{"compound": "Li3GaN2 (lithium gallium nitride)", "space_group": "Ia-3", "system": "-2% biaxial strain parallel to (110)", "method": "DFT-r2SCAN", "lowest zone-center optical phonon frequency (negative if imaginary) [cm-1]": 156.7, "mean electronic dielectric constant ε_∞": 4.686, "mean long-wavelength refractive index": 2.165}
{"compound": "C4H8N2O2S", "space_group": "P-1", "method": "rVV10", "remark": "doubtful", "hole conductivity effective mass (directional harmonic mean) [m0]": 3.529}